First-principles data

r2SCAN with HSE06 band edges predicts that Se_P in orthorhombic IrPTe in Pbca, no. 61 (defect formation energy minimized over growth conditions) (remark: further charges may be stable) has a defect formation energy with EF halfway between the VBM and CBM of 0.54 eV. r2SCAN with HSE06 band edges gives Ti_i in 4H-carborundum (defect formation energy minimized over growth conditions) a defect formation energy with EF halfway between the VBM and CBM of 7.36 eV. r2SCAN with HSE06 band edges gives Se on S's site in KPt2S3 in R-3m (in the growth that favours it most) a defect formation energy with EF halfway between the VBM and CBM of 0.06 eV. r2SCAN+rVV10 with HSE06 band edges gives N_Se in trigonal MgHgSe2 (magnesium mercury selenide) in P3m1, no. 156 (1b site (1/3, 2/3, 0.11), under the growth conditions most favorable for the defect) a defect formation energy with EF halfway between the VBM and CBM of 3.25 eV.